{"formula": "an O vacancy near the interface of orthorhombic Hf0.5Zr0.5O2(100) on amorphous Al2O3", "case": "0.7 Å into the amorphous Al2O3 from interface 1", "xc": "HSE06 hybrid DFT", "remark": "one site in one model; the glass itself may hold the carrier; this method missed its lab check", "position of the +1/0 level above the valence-band top of orthorhombic Hf0.5Zr0.5O2 [eV]": 4.76}